Crystal; System; Functional; Remark; Result
Sc adatom on free-standing h-BN monolayer containing a four-atom nanopore (one N and its three nearest neighbours) with O in place of its 6 rim atoms; transition state for permeation through the layer; r2SCAN+rVV10; -; deformation energy of the sheet 0.41 eV
lone tantalum (Ta) atom on free-standing pristine monolayer 1H-MoS₂, lattice stretched 6% in both in-plane directions; transition state for permeation through the layer; r2SCAN+rVV10; the top is a crossing of two electronic states; deformation energy of the sheet 4.68 eV
one Cd atom on free-standing monolayer 1T-HfSe2 with two Se vacancies, one in each face and as close as they can be; at the transition state for passing through; r2SCAN+rVV10; -; deformation energy of the sheet 0.45 eV
single helium atom on a suspended single-layer 1H-WSe₂ membrane with one selenium atom missing from its upper side; at the penetration transition state; r2SCAN+rVV10; -; "deformation energy of the sheet 1.07 eV; net spin moment 0.00 μB"
one Cd atom on a substrate-free InSe single layer with an isolated Se vacancy in the uppermost Se plane; transition state for permeation through the layer; r2SCAN+rVV10; -; deformation energy of the sheet 2.75 eV